Calculated properties

[PBEsol + Boltzmann transport with a constant relaxation time] W2As3 (space group No. 12), structure optimized with r2SCAN, axes chosen so that a > c > b (remark: the same calculation in r2SCAN missed its lab check on Hall coefficients for a constant mean free path; a component's sign depends on the scattering that is assumed): ordinary weak-field Hall coefficient at 295 K (negative if electron-like) (averaged over directions) = -1.78 ×10⁻¹⁰ m³/C
[ωB97M-V//PBE0-D3(BJ)] gas-phase reaction WOCl4 + HF → WOFCl3 + HCl: reaction enthalpy at 298 K = -25.2 kJ/mol, Gibbs energy of reaction at 298 K and 1 bar = -29 kJ/mol, Gibbs energy of reaction at 500 K and 1 bar = -32 kJ/mol, Gibbs energy of reaction at 700 K and 1 bar = -35 kJ/mol
[DFT-PBEsol] indium gallium zinc oxide (space group No. 160), Ga-site Sn, ordered host, defect in charge state +1 (remark: its small supercell probably lowers the symmetry): distance from Sn to O (the 3 nearest O) = 1.99 Å, stretching force constant between Sn and O (the 3 nearest O) = 12.9 eV/Å², distance from Sn to O (the 4th nearest O) = 2.02 Å, stretching force constant between Sn and O (the 4th nearest O) = 11.1 eV/Å², distance from Sn to O (the 5th nearest O) = 2.03 Å, stretching force constant between Sn and O (the 5th nearest O) = 10.7 eV/Å²
[RPBE on r2SCAN+rVV10 geometries] one rhodium atom on a free-standing graphene sheet with a single carbon vacancy (remark: not checked against measurements; leaving the opening costs more): barrier to pass through the sheet from where it lands = 3.86 eV
[HSE06 on r2SCAN geometries] ordered Si0.5Ge0.5 (space group No. 216), recoiling Ge atom, 24.8 eV PKA bonded to 4 Si, 144-atom supercell, 0 K, recoil along [0.75 0.4 1], 54° from the direction to a bonded neighbor, impact parameter 1.3 Å relative to the Ge atom 3.7 Å ahead, single trajectory (remark: not checked against measurements): potential energy over the perfect crystal's (at the trajectory's highest frame) = 19.28 eV
[DFT-HSE06] boron carbide (space group No. 8), Ni interstitial (remark: a lower state may be missing; less sure for a partly filled d or f shell; the host's gap may be too narrow; this method missed its lab check): transition level above valence band (+1/0) = 1.21 eV, transition level below conduction band (+1/0) = 2.59 eV
[r2SCAN + Boltzmann transport with a constant mean free path] SrPd2Bi2 (space group No. 11), r²SCAN meta-GGA geometry, axes labelled c, a, b from longest to shortest (remark: this method missed its lab check; without dispersion, so weakly bound layers or chains may lie too far apart; a component's sign depends on the scattering that is assumed; so anisotropic that a polycrystal's value can lie far from the mean): ordinary weak-field Hall coefficient at 295 K (negative if electron-like) (averaged over directions) = 2.14 ×10⁻¹⁰ m³/C
[r2SCAN+rVV10//rev-vdW-DF2] ring-C6 adsorbed on Al/Sc-terminated Al3Sc(111), ring-C6: a ring of bare carbon atoms (remark: the same calculation in rev-vdW-DF2 missed its lab check): formation energy (against CH4(g) and H2(g)) = 10.58 eV
[RPBE + Boltzmann transport with electron-phonon scattering] ZrTi2O (space group Cmmm), axes c < a < b (remark: the same calculation in r2SCAN missed its lab check on Hall coefficients for a constant mean free path): ordinary weak-field Hall coefficient at 295 K (negative if electron-like) (field along a) = -0.783 ×10⁻¹⁰ m³/C, ordinary weak-field Hall coefficient at 295 K (negative if electron-like) (field along b) = 1.84 ×10⁻¹⁰ m³/C, ordinary weak-field Hall coefficient at 295 K (negative if electron-like) (field along c) = -3.02 ×10⁻¹⁰ m³/C, ordinary weak-field Hall coefficient at 295 K (negative if electron-like) (averaged over directions) = -0.653 ×10⁻¹⁰ m³/C, phonon-limited Hall mobility at 295 K (from the means over directions) = 1.9 cm²/(V s)
[RPBE on r2SCAN+rVV10 geometries] short-circuited CoSi2(111)/Al0.75Y0.25N(0001)/CoSi2(111) capacitor with a wurtzite film and Si-terminated electrodes, 8 cation planes thick, ordered alloy with zigzag chains of the rarer cation, fluorite-type CoSi2 strained to fit the film, abrupt single-domain model (remark: not checked against measurements; an electrode reconstructed): out-of-plane electric field in the film (negative if it opposes the polarization) = 3.0 MV/cm
[transition-state theory on r2SCAN+rVV10] a-Si3N4 with 4.3 NH2/nm² and 4.3 NH/nm², bis(ethylcyclopentadienyl)ruthenium adsorbed on a full inhibitor layer of pivalic acid (bound by tBuCOOH + NH2* → C5H9O2* + NH3; 3.4 per nm²), less one molecule per cell,, supercell area 1.16 nm², p_gas = 10 Pa (remark: not checked against measurements; one patch of a glass that a learned potential made; the slab has a lower form; with estimated vibrations): log10 of the equilibrium fractional coverage by the intact molecule, ignoring reactions (250 °C) = -7.1
[TASK on r2SCAN+rVV10 geometries] Se-site-doped 2H-MoSe2 (P63/mmc) with an atomic ratio As/(Se + As) of 1% (3.2×10²⁰ cm⁻³), ordered uncharged dopants in a bulk layered crystal, r2SCAN+rVV10-optimized lattice of the undoped material, spin-orbit effects ignored (remark: the same calculation in HSE06 missed its lab check): optical effective mass of the holes = 0.953 m_e, unscreened plasma energy = 0.684 eV
[a mean-field microkinetic model on RPBE//rev-vdW-DF2 (worse than guessing on published processes)] thermal ALD of RhAl on Al/Rh-terminated RhAl(110) from RhCp(CO)2, then Al(CH3)3, then H2, doses: 10 Pa for 2 s then 100 Pa for 10 s then 100 Pa for 10 s, with 5 s purges (remark: this model missed its lab check; the model has no sink for the precursor's carbon, so any that stays limits growth; no growth of RhAl, with solid C favoured; that may be false, as this functional puts deposition too far uphill; not yet steady): net Al growth per cycle (200 °C) = 0.00 atoms/nm², net Rh growth per cycle (200 °C) = 0.024 atoms/nm²
[transition-state theory on optB88-vdW//r2SCAN+rVV10] clean Mo(110), reaction MeSH → SMe* + H* (by S-H scission; MeSH = methanethiol), supercell area 1.12 nm², p_gas = 10 Pa (remark: r2SCAN+rVV10 missed its lab check on sticking probabilities; with estimated vibrations): log10 of the rate constant of the reaction from the adsorbed state in s⁻¹ (250 °C) = 11.7
[HSE06 ΔSCF on r2SCAN+rVV10 geometries] clean InP(110) slab, N atom (in C6H18HfN3; bonded to 2 C and Hf, and to In of the surface) of the adsorbed product of the step Hf(NMe2)4 → Hf(NMe2)3* + NMe2*, adsorbed at an areal density of 0.68/nm² (remark: not checked against measurements; the product may have lower forms): core-level N 1s binding-energy shift (relative to N bonded to 2 C and Hf in gaseous Hf(NMe2)4) = 0.64 eV
[harmonic transition-state theory on RPBE//rev-vdW-DF2] transfer of C2H4 from adsorbed Ru(C2H4) to the Ru(0001) surface, leaving a Ru adatom: log10 of the forward rate constant in s⁻¹ (200 °C) = 7.1, log10 of the forward rate constant in s⁻¹ (300 °C) = 8.1, log10 of the forward rate constant in s⁻¹ (400 °C) = 8.9, log10 of the backward rate constant in s⁻¹ (300 °C, per site at unit coverages) = 8.4
[optB88-vdW//rev-vdW-DF2] the reaction CHNH2* → CHNH* + H* on Si-terminated TaSi2(10-12) (remark: not checked against measurements; the surface itself rearranges): reaction energy (each species adsorbed separately) = -0.25 eV
[HSE06 (partly with r2SCAN force constants) + T-matrix and Boltzmann transport] zinc-blende GaAs (space group F-43m), Ru on Ga's site, charge +1, no free-carrier scattering, 1e20 defects/cm³ (remark: the same calculation in r2SCAN missed its lab check on dopants that give free carriers; the defect's scattering is probably a little low; from a small supercell, whose images affect the defect strongly): mean phonon-defect scattering rate (0.5 THz) = 0.0058 ns⁻¹, mean phonon-defect scattering rate (1 THz) = 0.091 ns⁻¹, mean phonon-defect scattering rate (1.5 THz) = 0.79 ns⁻¹, mean phonon-defect scattering rate (2 THz) = 6.9 ns⁻¹, mean phonon-defect scattering rate (3 THz) = 19 ns⁻¹, mean phonon-defect scattering rate (4 THz) = 8.0 ns⁻¹
[RPBE//r2SCAN+rVV10] F-covered Al(111) (3.6 F atoms per nm² on the terrace), etch step *AlF + *F → AlF2(g) (the Al is an adatom, and takes F from the terrace), simulation cell with a 1.10 nm² cross-section parallel to the surface (remark: not checked against measurements; the open-shell product is less sure): reaction energy (to the separated products) = 1.13 eV, desorption energy of the gaseous product = 1.70 eV
[r2SCAN+rVV10 with HSE06 band edges] zinc telluride (space group No. 216), Cr interstitial (remark: a lower state may be missing; spin-orbit coupling matters here, and is left out; less sure for a partly filled d or f shell; a charge may not be stable): transition level above valence band (+2/+1) = 0.22 eV, transition level below conduction band (+2/+1) = 2.10 eV
[binary-encounter-Bethe (BEB) theory on Hartree-Fock orbitals with an ωB97M-V threshold] gaseous Sb(OMe)2, name: dimethoxoantimony (remark: not checked against measurements): peak total electron-impact ionization cross section = 12.5 Å², electron energy at the peak of the ionization cross section = 77 eV
[rev-vdW-DF2] antiparallel bilayer SnSe2 with AbC AcB stacking, sites labeled bottom to top, uppercase for anions, external vertical electric field D/ε0, upward taken as positive, frozen geometry (remark: not checked against measurements): out-of-plane electronic polarizability per area over ε0 (slope of the potential step against the field) = 11.00 Å
[optB88-vdW//r2SCAN+rVV10] amorphous SiO2 with 4.1 OH per nm², reaction [C5H9O2]* + Mo(CO)6 → [C5H9O2]Mo(CO)5* + CO at a full inhibitor layer of pivalic acid (bound by tBuCOOH + OH* → C5H9O2* + H2O; 2.8 per nm²), 1.45 nm² cell (remark: not checked against measurements; one patch of a glass that a learned potential made; the slab has a lower form): transition-state energy (relative to the separated reactants) = 0.61 eV, activation barrier (from the adsorbed state) = 1.35 eV, reaction energy (from the separated reactants to the adsorbed products) = 0.28 eV, reaction energy (from the separated reactants to the separated products) = 0.34 eV
[DFT-PBEsol] Pca2₁ HfO2 with 3.12% Nb on cation sites and 1.56% N on anion sites, cell and ions relaxed to zero stress, single Hf31NbO63N SQS cell (remark: not checked against measurements): mean optical permittivity = 5.26